First-principles data

r²SCAN gives Cs2SnAs2 (Ibam) a r2SCAN-calculated gap in the absence of spin-orbit effects of 1.35 eV.